Co_1 on Rh(110); GGA-PBEsol; shortest distance to an Rh atom at the transition state of the lowest-barrier hop: 2.29 Å; transition-state height above the clean surface's topmost atom, for the lowest-barrier hop: 1.03 Å; Bader charge at the transition state for the most favourable hop: 0.29 e; adatom local spin magnetic moment, magnitude, by Hirshfeld analysis at the saddle of the minimum-barrier hop: 2.09 μ_B